Simulation summary

Within PBEsol, Ag₃Cu₃Sn₂ (space group Pm) (-3% biaxial strain in the (001) plane) is found to have a volume of 15.9 Å³/atom.

Within SevenNet-0 (machine-learned potential), CuCrTe2 (space group P-4m2) (+1% uniaxial strain along [100]) is found to have an energy relative to the unstrained cell of 0.304 meV/atom and a uniaxial stress, positive in tension of 0.363 GPa.

Within PBEsol, Be₃MgS₃Se (space group R3m) is found to have a static dielectric constant of 8.1.

Within PBE0@PBE, Li2TaNbO6 (space group C2) (+2% uniaxial strain along [010]) is found to have a calculated band gap of 6.46 eV.